DFT results

Within PBEsol, ordered Pt2Ge0.5Si0.5 in C2/m, no. 12 is found to have a length of lattice vector a of 7.276 angstrom, a b lattice parameter of 3.938 angstrom, a lattice constant c of 7.276 angstrom, a ρ of 15.38 g/cm^3, an average nearest-neighbor distance ⟨d_NN⟩ of 2.456 angstrom and a ∠(a, c) of the conventional cell of 114.1 °.

Sr3ZrTi2O9 in P4/mmm, no. 123 was studied in rigid-ion Morse (force field), where its C44 equals 99.67 GPa.

Sr2PH in P3m1, no. 156 was studied in PET-OMat-S (machine-learned potential), where its average volume per atom equals 30 A^3/atom.

PtInTl in F-43m, no. 216 was studied in PBEsol, where its ρ equals 12.53 g/cm^3, its average nearest-neighbor distance ⟨d_NN⟩ equals 2.808 angstrom, its length of lattice vector a equals 6.484 angstrom and its mean bond length between the Tl site and its 4 nearest neighbours equals 2.808 angstrom.

Fe3CoB2 in Fmm2, no. 42 (+0.8% uniaxial deformation along [010]) was studied in PBE, where its average volume per atom equals 9 A^3/atom.

Sn6SiO8 in P63mc was studied in PBE, where its calculated min. direct gap equals 1.695 eV.

Within MACE-MPA-0 (machine-learned potential), beta-tridymite SiO2 in P63/mmc, no. 194 (-1% uniaxial deformation along [1-100]) is found to have an energy relative to the unstrained structure of 0.811 meV atom⁻¹ and a uniaxial stress (tension positive) of -1.492 GPa.

Within r²SCAN, W2TeO9 in Cm, no. 8 (remark: doubtful: it includes the strain energy of another functional's geometry) is found to have an E − E(Cmmm ordering) of -12.42 meV atom⁻¹.

Within PBE, ScNbH2 in Pmmm, no. 47 (under biaxial strain of +1.2% in the (100) plane) is found to have a wavenumber of the lowest-lying optical phonon at the Brillouin zone centre (negative if imaginary) of 143.3 cm⁻¹.

Within PBE, ordered Hf0.2Ti0.8N in R-3m, no. 166 (+0.75% uniaxial deformation along [11-20]) is found to have an average volume per atom of 10 A^3/atom.

LiSb2GaSe5 in P3m1, no. 156 was studied in PBE+D3(BJ), where its ρ equals 5.792 g/cm^3, its average nearest-neighbor distance ⟨d_NN⟩ equals 2.694 angstrom, its length of lattice vector a equals 3.911 angstrom, its lattice constant c equals 15.47 angstrom and its mean bond length between the Li site and its 6 nearest neighbours equals 2.735 angstrom.

Ta5V2C6Si in R3m, no. 160 was studied in vdW-DF-C09 (remark: doubtful: it includes the strain energy of another functional's geometry), where its formation energy from the elements equals -0.6 eV/atom.